{"compound": "rutile RuO2", "method": "GGA-PBEsol", "electronic DOS in a window of about ±0.2 eV centered on the Fermi energy [states/eV per atom]": 0.559}
{"compound": "BaIn4Ga3", "space_group": "P4/mmm", "method": "LDA", "electronic DOS in a window of about ±0.2 eV centered on the Fermi energy [states/eV per atom]": 0.279}
{"compound": "AuSn8Sb", "space_group": "C222", "system": "-2.4% biaxial strain in the (001) plane", "method": "GGA-PBE", "remark": "doubtful: the k-mesh, or the interpolation on it, may be too coarse", "electronic DOS in a window of about ±0.2 eV centered on the Fermi energy [states/eV per atom]": 0.518}
{"compound": "Ge2SbGaTe5", "space_group": "P3m1", "system": "+1.2% biaxial strain in the (0001) plane", "method": "RPBE", "remark": "doubtful", "electronic DOS in a window of about ±0.2 eV centered on the Fermi energy [states/eV per atom]": 0.220}